[HSE06 with spin-orbit coupling where it matters, over all directions] rhombohedral Ga3O3(PO4) [R3m]: CBM effective mass = 0.37 m_0
[HSE06 with spin-orbit coupling where it matters, over all directions] tetragonal ordered In0.5Ga0.5N [I-42d]: CBM effective mass = 0.13 m_0